## Sr2MgReO6 (C2/m)
r2SCAN meta-GGA results
magnetic polarization J: 0.095 T
spin polarization at E_F: 100 %

## TiCo6Al (P4/mmm)
r2SCAN meta-GGA results
magnetic polarization J: 0.92 T
spin polarization at E_F: -59 %

## Th4PaO10 (I4/m)
r2SCAN meta-GGA results
magnetic polarization J: 0.054 T

## La2AuGe (Fm-3m)
r2SCAN meta-GGA results
magnetic polarization J: 0.095 T
spin polarization at E_F: 50 %

## TaFeNi2 (P4/mmm)
r2SCAN meta-GGA results
magnetic polarization J: 0.22 T
spin polarization at E_F: -92 %

## La5Ge2Te (I4/mcm)
r2SCAN meta-GGA results
magnetic polarization J: 0.13 T
spin polarization at E_F: 17 %

## KYb3F10 (Fm-3m)
r2SCAN meta-GGA results
magnetic polarization J: 0.19 T

## K2NiCl2F2 (C2/m)
r2SCAN+U results
magnetic polarization J: 0.16 T